{"compound": "ruthenium monoaluminide (RuAl)", "space_group": "Pm-3m, No. 221", "system": "H-O interstitial pair, CsCl-structured host, 108-site supercell, separation 2.42 Å, disjoint first-neighbour shells, local environment of H: 2 Ru, 2 Al and of O: 2 Al, 2 Ru", "method": "r2SCAN meta-GGA", "V_rel(pair) − ΣV_rel(isolated defects) [Å^3]": 0.0, "greatest distance moved by a host atom [Å]": 0.32, "q_Bader(H) [e]": -0.54, "shortest hydrogen-ruthenium distance [Å]": 1.74, "q_Bader(O) [e]": -1.42, "shortest oxygen-aluminum distance [Å]": 1.81}